Relaxed structures from a DFT study of interstitial O near the interface of Si2N2O on Si(001)

They can include metastable forms and reference structures, such as a clean host or a free molecule. Learned potentials proposed many of the starting structures, and made any amorphous part.

A periodic cell (H8N50O26Si161), relaxed in r2SCAN:
245
Lattice="11.5491 0 0 0 11.5491 0 -0.0578 0.2343 28.0609" pbc="T T T"
O 7.356 7.611 0.056
N 11.348 0.206 0.169
N 3.511 3.252 0.386
Si 5.848 7.946 0.615
Si 9.515 3.908 0.744
Si 6.561 11.486 0.692
Si 1.401 0.3 0.895
Si 1.413 7.751 0.912
Si 9.721 0.08 0.983
Si 5.098 3.558 1.005
Si 10.513 7.785 0.991
Si 2.104 3.984 1.161
O 5.184 6.593 1.161
Si 9.624 5.862 2.091
Si 5.976 9.684 2.125
Si 1.913 9.784 2.057
Si 5.838 1.72 2.16
Si 9.781 9.652 2.247
Si 9.542 2.041 2.257
Si 5.483 5.483 2.344
Si 1.683 2.047 2.425
Si 1.949 5.946 2.378
Si 7.625 5.787 3.442
Si 3.905 9.722 3.397
Si 3.807 1.858 3.519
Si 7.65 1.959 3.614
Si 11.484 5.752 3.598
Si 7.812 9.586 3.568
Si 0.104 9.722 3.629
Si 11.37 2.009 3.753
Si 3.766 5.833 3.829
Si 7.667 3.916 4.91
Si -0.009 7.738 4.926
Si 7.681 7.673 4.916
Si 3.869 7.862 4.943
Si 3.828 11.544 4.918
Si 7.713 11.546 4.923
Si 11.516 0.046 5.028
Si 3.805 3.787 4.954
Si 11.475 3.921 5.053
Si 1.897 3.843 6.32
Si 5.747 3.901 6.277
Si 9.541 3.913 6.346
Si 9.605 7.722 6.301
Si 1.923 7.764 6.292
Si 5.776 7.777 6.316
Si 1.922 11.586 6.321
Si 5.768 11.579 6.27
Si 9.585 11.566 6.352
Si 5.769 1.976 7.63
Si 1.94 5.8 7.626
Si 1.907 1.953 7.69
Si 9.581 1.972 7.676
Si 5.739 5.816 7.651
Si 9.59 5.818 7.698
Si 9.58 9.646 7.697
Si 1.895 9.67 7.68
Si 5.769 9.698 7.679
Si 3.849 2 9.007
Si 7.663 1.983 9.03
Si 11.518 1.972 9.023
Si 0.012 5.781 8.994
Si 3.825 5.798 9.025
Si 7.655 5.813 9.038
Si 3.833 9.695 9.033
Si 11.526 9.667 9.04
Si 7.663 9.699 9.068
Si 0.006 7.7 10.336
Si 3.829 7.735 10.342
Si 3.84 0.107 10.378
Si 7.666 0.098 10.421
Si -0.004 3.881 10.409
Si 3.821 3.886 10.426
Si 7.666 3.884 10.422
Si 7.648 7.744 10.369
Si 11.525 11.618 10.385
Si 9.615 7.713 11.646
Si 1.914 0.151 11.731
Si 1.921 7.745 11.702
Si 5.724 7.711 11.717
Si 9.613 11.638 11.746
Si 5.731 0.116 11.781
Si 1.897 3.886 11.823
Si 5.738 3.869 11.799
Si 9.614 3.881 11.773
Si 9.627 9.639 12.958
Si 1.909 9.731 12.959
Si 5.7 9.665 12.991
Si 5.752 5.803 13.124
Si 9.577 5.848 13.067
Si 1.926 5.861 13.122
Si 9.659 1.972 13.186
Si 1.893 1.987 13.268
Si 5.725 2.001 13.261
Si 7.67 9.534 14.211
Si 3.778 9.695 14.341
Si 0.004 9.819 14.283
Si 11.497 5.986 14.393
Si 7.737 1.936 14.534
Si 3.856 5.798 14.515
Si 7.681 5.77 14.477
Si -0.029 2.037 14.695
Si 3.795 1.984 14.712
Si 7.665 11.365 15.592
Si 7.598 7.745 15.737
Si 3.781 7.805 15.721
Si -0.019 7.993 15.668
Si 7.828 3.885 15.91
Si 0.006 4.187 15.852
Si 3.804 11.443 15.909
Si 11.442 11.493 15.938
Si 3.812 4.002 16.09
Si 9.556 8.222 16.903
Si 5.854 10.697 16.896
Si 1.858 7.874 17.078
Si 5.653 8.184 17.063
Si 5.902 3.68 17.227
Si 1.831 11.119 17.25
Si 9.372 11.122 17.164
Si 9.745 4.418 17.326
Si 1.805 4.651 17.323
O 9.301 1.014 17.996
N 1.698 6.309 18.021
N 1.904 9.459 17.971
N 9.104 9.593 18.047
N 6.094 2.205 18.261
H 10.094 3.353 18.29
O 5.319 7.281 18.435
O 1.496 3.526 18.496
Si 9.77 6.584 18.457
N 1.947 0.689 18.584
N 6.313 4.707 18.623
Si 6.175 0.508 18.721
N 8.263 7.159 19.095
Si 1.734 2.226 19.421
Si 5.506 5.991 19.424
Si 8.867 1.472 19.479
Si 6.651 3.276 19.502
Si 8.299 8.858 19.474
N 11.03 7.054 19.623
N 4.877 11.235 19.601
Si 3.334 0.368 19.684
Si 1.126 6.563 19.674
Si 1.67 9.466 19.677
N 7.518 0.488 19.869
H 7.924 6.682 19.925
O 6.817 9.393 19.94
N 3.38 2.07 19.967
N 8.253 3.03 19.956
N 4.114 5.149 19.996
O 0.097 9.663 20.049
N 2.124 7.918 20.317
O 10.142 1.19 20.439
N 2.545 10.652 20.575
Si 4.128 3.43 20.667
Si 10.85 8.399 20.708
O 5.721 3.133 20.843
N 1.351 5.331 20.788
O 6.265 6.499 20.831
Si 5.516 10.034 20.756
N 0.819 2.515 20.938
N 9.236 8.811 20.928
Si 3.011 5.492 21.247
N 4.727 8.624 21.465
Si 7.505 0.357 21.588
Si 10.857 2.094 21.588
Si 8.442 3.288 21.67
O 10.052 3.523 21.776
Si 1.356 3.921 21.794
Si 3.065 8.151 21.798
N 3.074 3.9 21.887
N 6.039 11.16 21.99
H 7.695 4.461 22.099
Si 5.915 7.47 22.116
O -0.042 8.124 22.168
Si 2.414 10.816 22.242
N 8.727 11.001 22.335
N 8.046 1.795 22.481
N 3.066 6.607 22.516
Si 8.697 9.315 22.468
N 7.194 8.473 22.753
O 1.095 11.552 22.751
O 3.629 11.682 22.782
N 2.469 9.278 22.921
Si 5.152 0.331 23.239
N 10.755 1.464 23.218
Si 9.15 0.747 23.403
N 5.172 2.047 23.387
H 6.051 2.546 23.386
N 0.821 4.276 23.444
N 5.396 6.395 23.467
Si 11.068 8.02 23.725
H 6.849 8.763 23.669
Si 0.83 1.142 23.878
O 7.934 5.988 23.886
N 10.497 6.458 23.932
N 9.759 9.135 23.884
N 2.223 2.167 23.968
Si 3.789 6.017 23.994
Si 3.889 2.64 24.311
Si 11.327 5.097 24.438
N 3.507 4.36 24.47
Si 6.514 5.96 24.636
Si 2.005 9.375 24.552
Si 1.905 3.716 24.699
Si 9.2 5.899 24.841
N 0.84 8.126 24.824
H 1.339 10.606 24.803
N 5.463 11.37 24.833
N 8.553 11.592 24.9
N 9.899 4.332 25.048
H 5.29 10.42 25.133
Si 9.251 10.059 25.246
O 6.495 4.489 25.314
O 0.584 0.781 25.448
N 3.261 6.892 25.39
O 3.249 9.475 25.625
O 6.458 7.14 25.761
N 0.736 5.511 25.875
Si 1.565 6.978 25.882
N 4.144 2.08 25.973
Si 5.44 0.986 26.087
O 8.121 9.209 26.055
N 6.884 1.967 26.167
O 8.924 6.68 26.246
O 10.464 10.499 26.247
Si 8.274 0.982 26.378
N 9.81 1.737 26.362
N 1.651 3.224 26.357
Si 11.007 0.488 26.541
Si 9.782 3.427 26.479
Si 3.539 8.163 26.548
Si 7.731 7.738 26.569
Si 6.879 3.626 26.662
Si 2.949 2.393 27.151
Si 0.825 4.405 27.281
N 8.392 3.89 27.389
N 2.051 7.727 27.384
O 4.819 8.565 27.42
O 5.456 11.685 27.486
H 10.051 8.167 27.639
N 10.811 3.989 27.722
O 5.826 4.196 27.712
O 2.416 0.963 27.778
N 8.157 0.269 28.008

A periodic cell (H8N50O26Si161), relaxed in r2SCAN:
245
Lattice="11.5491 0 0 0 11.5491 0 -0.0578 0.2343 28.0609" pbc="T T T"
O 7.356 7.463 0.077
N 11.315 0.239 0.163
N 3.507 3.36 0.333
Si 5.074 3.974 0.646
Si 9.44 3.915 0.708
Si 6.555 11.389 0.69
Si 5.899 7.632 0.846
Si 1.37 0.332 0.885
Si 1.36 7.761 0.902
Si 9.691 0.088 0.978
Si 10.472 7.797 0.982
Si 2.066 4.016 1.134
O 6.112 2.834 1.163
Si 1.898 9.801 2.029
Si 9.606 5.862 2.072
Si 5.974 9.585 2.102
Si 5.921 1.59 2.226
Si 9.509 2.049 2.245
Si 5.555 5.752 2.153
Si 9.761 9.662 2.246
Si 1.685 2.073 2.409
Si 1.904 5.971 2.359
Si 7.625 5.775 3.425
Si 3.903 9.738 3.368
Si 3.835 1.901 3.462
Si 11.458 5.761 3.593
Si 7.8 9.573 3.574
Si 0.097 9.735 3.612
Si 7.692 1.889 3.7
Si 11.36 2.033 3.725
Si 3.811 5.918 3.674
Si 3.846 3.866 4.851
Si 7.673 3.905 4.899
Si 7.681 7.657 4.91
Si 11.534 7.751 4.912
Si 3.869 7.88 4.909
Si 3.85 11.579 4.875
Si 11.525 0.065 5.004
Si 11.476 3.932 5.042
Si 7.741 11.492 4.978
Si 5.746 3.919 6.248
Si 1.942 0.058 6.285
Si 1.936 3.879 6.255
Si 9.546 3.921 6.338
Si 9.608 7.722 6.297
Si 1.926 7.769 6.267
Si 5.77 7.782 6.298
Si 5.767 11.582 6.267
Si 9.621 11.553 6.37
Si 1.931 1.984 7.643
Si 5.767 1.991 7.608
Si 1.946 5.809 7.605
Si 5.738 5.823 7.637
Si 9.588 1.977 7.668
Si 9.597 5.82 7.695
Si 9.597 9.637 7.705
Si 1.907 9.684 7.65
Si 5.765 9.699 7.671
Si -0.01 1.987 8.993
Si 3.852 2.009 8.992
Si 7.663 1.993 9.014
Si 0.022 5.784 8.983
Si 3.826 5.803 9.013
Si 7.655 5.82 9.027
Si -0.001 9.666 9.031
Si 3.832 9.697 9.024
Si 7.666 9.704 9.058
Si 0.019 7.701 10.33
Si 3.829 7.738 10.335
Si 3.84 0.113 10.365
Si 7.665 0.106 10.408
Si 0.004 3.884 10.399
Si 3.823 3.891 10.416
Si 7.667 3.89 10.413
Si 7.65 7.749 10.362
Si -0.011 11.629 10.361
Si 9.621 7.718 11.636
Si 9.62 0.098 11.726
Si 1.917 0.155 11.723
Si 1.926 7.745 11.704
Si 5.725 7.714 11.711
Si 5.731 0.119 11.773
Si 1.901 3.888 11.817
Si 5.739 3.873 11.792
Si 9.619 3.885 11.762
Si 9.63 9.647 12.946
Si 1.909 9.735 12.955
Si 5.698 9.668 12.987
Si 5.752 5.806 13.119
Si 1.928 5.861 13.121
Si 9.581 5.851 13.06
Si 9.662 1.974 13.178
Si 1.893 1.989 13.263
Si 5.725 2.004 13.256
Si 7.672 9.538 14.204
Si 3.775 9.697 14.339
Si 0.002 9.824 14.28
Si 11.497 5.989 14.393
Si 7.738 1.936 14.528
Si 3.856 5.797 14.514
Si 7.684 5.771 14.472
Si -0.029 2.038 14.693
Si 3.793 1.985 14.709
Si 7.662 11.364 15.592
Si 7.602 7.746 15.734
Si 3.778 7.804 15.719
Si -0.019 7.997 15.669
Si 7.825 3.885 15.908
Si 0.001 4.19 15.854
Si 3.8 11.443 15.91
Si 11.44 11.494 15.942
Si 3.806 4.003 16.09
Si 9.559 8.223 16.91
Si 5.849 10.694 16.895
Si 1.857 7.873 17.084
Si 5.652 8.181 17.058
Si 5.895 3.674 17.224
Si 9.366 11.122 17.167
Si 9.74 4.42 17.33
Si 1.797 4.651 17.331
Si 1.829 11.113 17.256
O 9.283 1.012 18
N 1.685 6.312 18.032
N 1.91 9.454 17.98
N 9.101 9.593 18.052
N 6.082 2.2 18.261
H 10.086 3.351 18.291
O 5.314 7.274 18.427
O 1.489 3.515 18.495
Si 9.769 6.588 18.47
N 1.931 0.67 18.601
N 6.304 4.701 18.62
Si 6.154 0.503 18.724
N 8.258 7.161 19.093
Si 1.724 2.214 19.421
Si 5.498 5.985 19.419
Si 8.847 1.467 19.484
Si 6.64 3.272 19.503
Si 8.294 8.857 19.479
N 4.855 11.222 19.602
Si 3.315 0.353 19.71
Si 1.11 6.567 19.686
N 11.016 7.059 19.652
Si 1.653 9.468 19.684
N 7.495 0.487 19.875
H 7.91 6.681 19.918
O 6.809 9.396 19.923
N 3.37 2.061 19.965
N 8.24 3.027 19.963
N 4.105 5.146 19.998
O 0.072 9.672 20.014
N 2.098 7.923 20.342
O 10.122 1.177 20.441
N 2.515 10.643 20.608
Si 4.115 3.421 20.664
Si 10.843 8.423 20.721
Si 5.508 10.021 20.748
O 5.709 3.13 20.843
N 1.334 5.321 20.783
O 6.27 6.489 20.821
N 0.805 2.495 20.938
N 9.222 8.803 20.944
Si 2.994 5.481 21.244
N 4.716 8.601 21.426
Si 7.484 0.352 21.592
Si 10.84 2.077 21.589
Si 8.428 3.282 21.679
O 10.041 3.508 21.78
Si 1.335 3.91 21.785
Si 3.066 8.139 21.81
N 3.053 3.886 21.877
N 6.017 11.149 21.991
H 7.692 4.46 22.115
Si 5.9 7.468 22.093
O -0.023 8.241 22.188
Si 2.413 10.789 22.283
N 8.705 10.995 22.34
N 8.028 1.789 22.485
N 3.043 6.59 22.519
Si 8.675 9.311 22.483
N 7.143 8.518 22.727
O 3.604 11.735 22.736
O 1.062 11.432 22.842
N 2.587 9.27 22.991
Si 5.127 0.333 23.231
N 10.741 1.436 23.213
Si 9.123 0.736 23.411
N 5.161 2.045 23.38
H 6.038 2.547 23.431
N 0.8 4.268 23.435
N 5.376 6.39 23.439
H 6.729 8.902 23.578
Si 11.097 8.103 23.748
O 7.969 6.151 23.804
Si 0.797 1.094 23.889
N 10.552 6.518 23.916
N 9.719 9.141 23.921
N 2.187 2.13 23.96
Si 3.773 5.981 23.987
Si 3.862 2.611 24.294
N 3.488 4.321 24.443
Si 11.313 5.115 24.419
Si 6.553 5.966 24.549
Si 2.192 9.379 24.648
Si 1.879 3.685 24.668
Si 9.212 5.978 24.784
N 5.397 11.369 24.835
N 0.872 8.242 24.856
H 1.79 10.721 24.95
N 8.496 11.594 24.907
N 9.855 4.38 24.994
O 6.675 4.429 25.061
H 5.2 10.424 25.138
Si 9.174 10.054 25.281
N 3.203 6.798 25.399
O 0.536 0.728 25.451
O 3.451 9.311 25.742
O 6.436 7.068 25.753
N 0.658 5.545 25.876
Si 1.505 6.994 25.872
N 4.105 2.081 25.966
Si 5.398 0.986 26.096
O 8.035 9.2 26.09
N 6.825 1.986 26.163
O 8.928 6.715 26.206
N 9.758 1.77 26.334
N 1.604 3.247 26.332
O 10.378 10.511 26.287
Si 8.224 1.008 26.375
Si 9.713 3.472 26.43
Si 10.944 0.501 26.541
Si 6.832 3.687 26.528
Si 7.687 7.7 26.575
Si 3.55 7.951 26.643
Si 2.92 2.444 27.131
N 8.312 3.935 27.345
Si 0.761 4.422 27.258
O 5.649 4.522 27.254
N 1.993 7.671 27.392
O 5.429 11.684 27.497
H 10.012 8.182 27.632
N 10.742 4.006 27.687
O 4.724 8.037 27.714
O 2.396 1.03 27.789
N 8.134 0.266 27.994

A periodic cell (H8N50O26Si161), relaxed in r2SCAN:
245
Lattice="11.5491 0 0 0 11.5491 0 -0.0578 0.2343 28.0609" pbc="T T T"
O 7.367 7.512 0.104
N 11.301 0.222 0.17
N 3.425 3.157 0.278
Si 9.475 3.925 0.715
Si 6.543 11.453 0.667
Si 5.034 3.403 0.766
Si 1.358 0.291 0.885
Si 5.919 7.714 0.883
Si 1.379 7.758 0.914
Si 9.685 0.103 0.983
Si 10.492 7.824 0.997
Si 2.097 3.981 1.11
O 5.108 4.644 1.767
Si 5.824 1.708 2.097
Si 9.645 5.892 2.088
Si 5.971 9.682 2.121
Si 1.896 9.8 2.055
Si 9.528 2.077 2.242
Si 1.98 5.968 2.349
Si 9.762 9.689 2.262
Si 1.681 2.067 2.394
Si 5.642 6.028 2.444
Si 3.895 9.809 3.397
Si 3.816 1.948 3.489
Si 7.732 5.918 3.538
Si 7.625 2.037 3.573
Si 11.518 5.789 3.586
Si 7.798 9.663 3.588
Si 0.095 9.766 3.632
Si 11.37 2.058 3.732
Si 3.788 6.071 3.816
Si 3.829 0.094 4.904
Si 7.704 0.087 4.914
Si 3.853 3.939 4.865
Si 7.679 3.98 4.903
Si -0.007 7.784 4.927
Si 11.515 0.102 5.019
Si 11.493 3.966 5.042
Si 7.715 7.787 4.985
Si 3.826 8.019 5.013
Si 1.924 0.111 6.311
Si 5.765 0.1 6.265
Si 9.584 0.085 6.344
Si 1.944 3.931 6.269
Si 5.752 3.977 6.259
Si 9.557 3.962 6.336
Si 9.635 7.799 6.342
Si 1.893 7.854 6.335
Si 5.771 7.853 6.334
Si 5.771 2.048 7.618
Si 1.944 5.861 7.623
Si 1.93 2.039 7.66
Si 9.593 2.031 7.677
Si 5.742 5.878 7.651
Si 9.597 5.866 7.698
Si 9.595 9.726 7.714
Si 1.884 9.761 7.702
Si 5.772 9.773 7.69
Si -0.009 2.038 9.009
Si 7.667 2.039 9.022
Si 3.856 2.056 9.002
Si 0.018 5.829 8.995
Si 3.828 5.849 9.024
Si 7.659 5.863 9.037
Si 3.834 9.755 9.039
Si 11.529 9.746 9.066
Si 7.669 9.758 9.074
Si 0.01 7.754 10.333
Si 3.832 7.786 10.341
Si -0.012 0.143 10.395
Si 3.845 0.164 10.381
Si 7.67 0.155 10.423
Si 0.002 3.931 10.413
Si 3.825 3.935 10.427
Si 7.67 3.932 10.423
Si 7.654 7.794 10.368
Si 9.621 7.754 11.647
Si 9.619 0.141 11.748
Si 1.924 0.198 11.74
Si 1.924 7.785 11.702
Si 5.729 7.75 11.715
Si 5.736 0.157 11.785
Si 1.903 3.924 11.826
Si 5.742 3.906 11.801
Si 9.619 3.92 11.775
Si 5.704 9.701 12.992
Si 9.633 9.681 12.954
Si 1.914 9.768 12.96
Si 5.756 5.839 13.123
Si 1.93 5.897 13.123
Si 9.581 5.884 13.068
Si 9.662 2.011 13.195
Si 1.899 2.025 13.276
Si 5.729 2.036 13.267
Si 7.675 9.56 14.21
Si 3.781 9.718 14.344
Si 0.008 9.845 14.284
Si 11.501 6.01 14.396
Si 7.74 1.96 14.541
Si 3.86 5.821 14.515
Si 7.685 5.795 14.479
Si 3.798 2.007 14.719
Si -0.024 2.059 14.702
Si 7.666 11.384 15.597
Si 3.787 7.822 15.724
Si 7.607 7.768 15.739
Si -0.011 8.015 15.669
Si 7.828 3.907 15.914
Si 0.008 4.206 15.854
Si 3.803 11.459 15.915
Si 11.445 11.509 15.947
Si 3.815 4.023 16.091
Si 9.569 8.235 16.91
Si 5.851 10.704 16.894
Si 1.864 7.878 17.083
Si 5.658 8.19 17.068
Si 5.901 3.685 17.229
Si 9.372 11.131 17.169
Si 9.746 4.429 17.328
Si 1.808 4.655 17.327
Si 1.832 11.114 17.26
O 9.289 1.025 17.995
N 1.697 6.315 18.028
N 1.913 9.455 17.983
N 9.112 9.601 18.057
N 6.086 2.206 18.262
H 10.089 3.361 18.291
O 5.323 7.278 18.437
O 1.504 3.512 18.488
Si 9.778 6.59 18.462
N 1.932 0.664 18.608
N 6.314 4.705 18.627
Si 6.156 0.505 18.721
N 8.266 7.159 19.086
Si 1.732 2.211 19.416
Si 5.506 5.986 19.427
Si 8.851 1.47 19.48
Si 6.645 3.274 19.506
Si 8.308 8.853 19.477
N 11.028 7.051 19.644
N 4.859 11.213 19.596
Si 3.319 0.346 19.711
Si 1.122 6.562 19.68
Si 1.663 9.459 19.687
N 7.501 0.485 19.866
H 7.92 6.678 19.911
O 6.822 9.388 19.922
N 3.378 2.054 19.962
N 8.244 3.026 19.968
N 4.112 5.143 20
O 0.084 9.66 20.031
N 2.114 7.913 20.342
O 10.124 1.171 20.436
N 2.527 10.631 20.609
Si 4.121 3.416 20.662
Si 10.854 8.404 20.723
Si 5.513 10.006 20.737
O 5.714 3.127 20.846
N 1.342 5.316 20.777
O 6.281 6.475 20.834
N 0.807 2.491 20.928
N 9.233 8.784 20.944
Si 3 5.473 21.245
N 4.733 8.584 21.428
Si 7.493 0.335 21.581
Si 10.846 2.07 21.581
Si 8.432 3.268 21.685
O 10.044 3.498 21.784
Si 1.337 3.904 21.776
Si 3.083 8.123 21.811
N 3.055 3.876 21.873
N 6.027 11.131 21.973
H 7.693 4.44 22.136
Si 5.913 7.45 22.11
O -0.011 8.195 22.187
Si 2.421 10.769 22.283
N 8.712 10.976 22.328
N 8.035 1.769 22.482
N 3.055 6.575 22.525
Si 8.688 9.293 22.481
N 7.166 8.486 22.745
O 3.608 11.722 22.734
O 1.062 11.395 22.839
N 2.606 9.252 22.992
Si 5.137 0.309 23.21
N 10.747 1.419 23.2
Si 9.135 0.713 23.398
N 5.163 2.021 23.371
H 6.034 2.533 23.404
N 0.795 4.264 23.42
N 5.383 6.38 23.467
H 6.766 8.857 23.609
Si 11.114 8.082 23.749
Si 0.794 1.064 23.876
N 2.173 2.111 23.928
O 7.956 6.093 23.868
N 10.541 6.508 23.947
N 9.744 9.129 23.911
Si 3.776 5.956 23.998
Si 3.85 2.577 24.274
N 3.481 4.29 24.444
Si 11.317 5.103 24.42
Si 1.867 3.66 24.648
Si 6.534 5.964 24.607
Si 2.221 9.358 24.651
Si 9.215 5.956 24.829
N 5.43 11.319 24.797
N 0.895 8.222 24.852
N 8.529 11.563 24.895
N 9.869 4.36 25.015
H 1.834 10.704 24.954
H 5.235 10.371 25.092
O 6.577 4.45 25.184
Si 9.203 10.029 25.274
O 0.538 0.677 25.432
N 3.221 6.769 25.421
O 3.486 9.279 25.743
O 6.429 7.08 25.799
N 4.073 1.99 25.925
N 0.685 5.524 25.866
Si 1.522 6.98 25.879
Si 5.403 0.935 26.052
N 6.848 1.926 26.112
O 8.056 9.186 26.078
N 9.782 1.741 26.324
N 1.554 3.184 26.294
O 8.923 6.692 26.252
O 10.393 10.478 26.298
Si 8.25 0.971 26.355
Si 9.749 3.438 26.443
Si 10.961 0.469 26.541
Si 6.871 3.592 26.554
Si 7.696 7.705 26.603
Si 3.567 7.928 26.663
Si 2.847 2.314 27.068
Si 0.788 4.4 27.242
N 8.345 3.882 27.355
N 1.998 7.671 27.395
O 5.708 4.131 27.49
O 5.439 11.64 27.456
H 10.026 8.203 27.648
O 2.332 0.894 27.714
N 10.768 4.005 27.693
O 4.718 8.003 27.764
N 8.135 0.278 27.994

A periodic cell (H8N50O26Si161), relaxed in r2SCAN:
245
Lattice="11.5491 0 0 0 11.5491 0 -0.0578 0.2343 28.0609" pbc="T T T"
O 7.335 7.708 0.113
N 11.331 0.251 0.159
N 3.576 3.261 0.159
Si 5.191 3.797 0.323
O 5.223 5.397 0.638
Si 6.554 0.096 0.68
Si 9.457 3.918 0.786
Si 1.391 0.302 0.869
Si 1.389 7.756 0.919
Si 5.89 8.016 0.87
Si 9.705 0.115 0.972
Si 10.502 7.811 0.992
Si 2.192 3.977 1.051
O 5.928 3.332 1.715
Si 1.918 9.798 2.041
Si 9.649 5.885 2.098
Si 5.626 6.106 2.115
Si 9.778 9.686 2.238
Si 5.985 9.899 2.171
Si 5.914 1.779 2.278
Si 9.551 2.048 2.283
Si 1.975 5.931 2.316
Si 1.752 2.065 2.364
Si 7.653 5.833 3.406
Si 3.907 9.781 3.404
Si 3.838 1.87 3.507
Si 11.527 5.755 3.574
Si 3.877 5.91 3.643
Si 7.827 9.624 3.585
Si 0.113 9.748 3.612
Si 7.731 1.884 3.723
Si 11.432 2.046 3.71
Si 3.886 3.866 4.841
Si 7.689 3.936 4.871
Si 7.706 7.692 4.904
Si 0.024 7.752 4.896
Si 3.899 7.877 4.894
Si 3.845 11.579 4.932
Si 0.011 0.08 5.003
Si 11.515 3.94 5.036
Si 7.776 11.508 5.015
Si 1.973 3.893 6.249
Si 5.777 3.925 6.243
Si 1.946 0.066 6.324
Si 9.567 3.935 6.314
Si 9.64 7.737 6.282
Si 1.958 7.779 6.26
Si 5.794 7.792 6.292
Si 5.788 11.589 6.285
Si 9.661 11.576 6.384
Si 5.79 2.003 7.613
Si 1.97 5.819 7.6
Si 5.761 5.831 7.63
Si 1.95 2.006 7.652
Si 9.612 2.003 7.667
Si 9.617 5.831 7.678
Si 9.632 9.646 7.7
Si 1.927 9.682 7.662
Si 5.785 9.701 7.677
Si 0.009 2.006 8.999
Si 3.873 2.018 8.995
Si 7.686 2.001 9.014
Si 0.04 5.791 8.974
Si 3.848 5.809 9.009
Si 7.678 5.824 9.018
Si 0.02 9.666 9.04
Si 3.853 9.7 9.029
Si 7.693 9.706 9.05
Si 0.033 7.7 10.332
Si 3.845 7.74 10.336
Si 0.006 0.088 10.358
Si 3.857 0.119 10.365
Si 7.685 0.108 10.402
Si 0.018 3.898 10.402
Si 3.839 3.9 10.416
Si 7.684 3.897 10.411
Si 7.67 7.751 10.356
Si 9.636 7.715 11.636
Si 9.636 0.099 11.723
Si 1.932 0.158 11.722
Si 1.94 7.744 11.702
Si 5.743 7.715 11.706
Si 5.749 0.12 11.768
Si 1.915 3.894 11.817
Si 5.755 3.877 11.791
Si 9.632 3.889 11.763
Si 9.64 9.646 12.942
Si 1.919 9.734 12.952
Si 5.709 9.668 12.98
Si 5.764 5.809 13.118
Si 1.938 5.863 13.122
Si 9.589 5.852 13.063
Si 9.671 1.975 13.175
Si 1.903 1.991 13.26
Si 5.736 2.004 13.251
Si 7.68 9.531 14.198
Si 3.786 9.693 14.335
Si 0.011 9.82 14.277
Si 11.505 5.985 14.392
Si 7.747 1.933 14.526
Si 3.866 5.8 14.51
Si 7.692 5.768 14.474
Si -0.021 2.035 14.689
Si 3.802 1.981 14.704
Si 7.665 11.358 15.582
Si 7.601 7.744 15.733
Si 3.783 7.802 15.721
Si -0.018 7.993 15.666
Si 7.827 3.88 15.909
Si 0.005 4.183 15.85
Si 3.801 11.438 15.906
Si 11.441 11.49 15.937
Si 3.81 4.001 16.078
Si 9.557 8.219 16.906
Si 5.851 10.687 16.884
Si 1.856 7.867 17.079
Si 5.653 8.174 17.067
Si 5.889 3.677 17.218
Si 9.364 11.116 17.159
Si 9.742 4.411 17.325
Si 1.804 4.644 17.321
Si 1.825 11.105 17.255
O 9.272 1.013 17.98
N 1.691 6.303 18.022
N 1.899 9.447 17.982
N 9.103 9.589 18.051
N 6.065 2.197 18.252
H 10.093 3.347 18.291
O 5.316 7.276 18.444
O 1.504 3.51 18.489
Si 9.764 6.578 18.459
N 1.929 0.665 18.597
N 6.29 4.7 18.619
Si 6.147 0.496 18.706
N 8.256 7.152 19.093
Si 1.723 2.209 19.419
Si 5.49 5.981 19.433
Si 8.834 1.466 19.463
Si 6.622 3.267 19.494
Si 8.298 8.848 19.477
N 11.02 7.048 19.63
N 4.852 11.205 19.582
Si 3.315 0.344 19.699
Si 1.114 6.556 19.673
Si 1.66 9.451 19.688
N 7.488 0.479 19.854
N 8.225 3.023 19.943
H 7.91 6.673 19.92
O 6.813 9.378 19.939
N 3.364 2.047 19.976
N 4.094 5.14 20.004
O 0.088 9.649 20.062
N 2.113 7.903 20.331
O 10.111 1.175 20.418
N 2.531 10.63 20.601
Si 4.102 3.415 20.668
Si 10.843 8.386 20.727
Si 5.498 10.002 20.738
O 5.698 3.127 20.838
N 1.325 5.319 20.78
O 6.254 6.467 20.849
N 0.79 2.501 20.923
N 9.228 8.794 20.94
Si 2.982 5.475 21.249
N 4.725 8.586 21.454
Si 7.472 0.341 21.569
Si 10.825 2.081 21.561
Si 8.412 3.279 21.658
O 10.024 3.51 21.758
Si 1.31 3.912 21.786
Si 3.067 8.123 21.809
N 3.032 3.879 21.877
N 6.006 11.134 21.967
H 7.677 4.455 22.104
Si 5.904 7.44 22.137
O 11.501 8.117 22.19
Si 2.396 10.774 22.272
N 8.688 10.986 22.324
N 8.013 1.782 22.459
N 3.041 6.579 22.527
Si 8.682 9.301 22.478
N 7.192 8.435 22.775
O 1.042 11.44 22.792
O 3.588 11.683 22.793
N 2.526 9.246 22.962
Si 5.127 0.308 23.215
N 10.723 1.44 23.181
N 5.132 2.027 23.33
H 6.005 2.535 23.344
Si 9.117 0.737 23.379
N 0.746 4.284 23.431
N 5.358 6.393 23.509
H 6.86 8.706 23.702
Si 0.774 1.091 23.849
Si 11.073 8.049 23.756
N 2.147 2.141 23.902
N 9.754 9.16 23.897
O 7.853 5.947 23.99
Si 3.749 5.977 24.009
N 10.448 6.502 23.993
Si 3.822 2.6 24.231
N 3.443 4.311 24.44
Si 11.263 5.106 24.452
Si 2.132 9.346 24.617
Si 1.834 3.679 24.653
Si 6.434 6.006 24.737
N 0.866 8.161 24.843
N 5.463 11.34 24.801
Si 9.147 5.942 24.908
H 1.641 10.656 24.912
N 8.54 11.607 24.885
N 9.828 4.366 25.086
H 5.299 10.386 25.093
Si 9.227 10.079 25.255
O 0.531 0.725 25.411
N 3.231 6.792 25.449
O 6.302 4.598 25.527
O 3.405 9.332 25.685
O 6.383 7.253 25.796
N 4.082 2.013 25.874
N 0.676 5.508 25.884
Si 1.528 6.962 25.899
Si 5.414 0.966 26.04
N 6.848 1.971 26.093
O 8.082 9.254 26.062
Si 8.248 1.01 26.345
N 9.778 1.774 26.343
N 1.55 3.173 26.297
O 8.839 6.72 26.306
O 10.412 10.52 26.285
Si 10.968 0.513 26.534
Si 9.685 3.457 26.51
Si 7.666 7.809 26.622
Si 3.552 8.023 26.655
Si 6.715 3.576 26.768
Si 2.891 2.348 27.04
Si 0.767 4.368 27.258
N 1.998 7.697 27.396
N 8.279 3.885 27.455
O 5.438 11.731 27.48
H 10.057 8.183 27.635
O 2.386 0.945 27.726
N 10.739 4.012 27.739
O 4.693 8.312 27.74
N 8.142 0.335 27.992
